Calculated properties

Formula  System  Theory  Remark  +2/+1 trap level above the SnO valence band edge [eV]  Conduction band minimum of SnO minus the (+2/+1) charge transition level [eV]  +2/+1 trap level above the valence band edge of amorphous Al2O3 [eV]  (+2/+1) charge transition level below the CBM of amorphous Al2O3 [eV]  +2/0 trap level above the SnO valence band edge [eV]  Conduction band minimum of SnO minus the (+2/0) charge transition level [eV]
O-vacancy defect close to the Al2O3 (amorphous)/SnO(001) heterointerface  1.5 Å into the amorphous Al2O3 from interface 2, at a site bonded to 3 Al  HSE06+D3(BJ)  one site in one model; one charge is only metastable; a lower structure may be missing; this method missed its lab check  -0.30  0.55  3.06  2.37  -0.37  0.61